Simulation summary

Compound, Space group, Functional, Remark, Ratio of bulk modulus to shear modulus, v_l [km/s], Transverse elastic wave velocity v_t [km/s], v_m [km/s], Debye temperature θ_D [K], Minimum lattice thermal conductivity [W/mK]
O2SSrZr, P4mm, r2SCAN meta-GGA, -, 2.24, 5.89, 3.12, 3.48, 392, 0.96
F7HfY, P21, r2SCAN meta-GGA, -, 1.66, 4.51, 2.61, 2.89, 347, 0.88
Mn5Ga3Ge2, Cmcm, r2SCAN meta-GGA, "metallic, and in good metals electrons carry most of the heat", 1.23, 4.36, 2.72, 3.00, 360, 0.89
CeHf3O8, P-1, r2SCAN meta-GGA, -, 1.93, 4.92, 2.73, 3.04, 393, 1.1
Sr2Pt7ZnP3, I-4m2, r2SCAN meta-GGA, "metallic, and in good metals electrons carry most of the heat", 2.90, 4.23, 2.06, 2.31, 266, 0.69
Ag3Al, Pmmn, r2SCAN meta-GGA, "metallic, and in good metals electrons carry most of the heat", 4.55, 4.01, 1.65, 1.87, 218, 0.62
Th3Pt4, R-3, r2SCAN meta-GGA, "metallic, and in good metals electrons carry most of the heat", 4.82, 3.36, 1.35, 1.53, 161, 0.42
As2CaSb2Sr, Pm, r2SCAN+rVV10, "metallic, and in good metals electrons carry most of the heat", 1.65, 3.87, 2.24, 2.49, 246, 0.51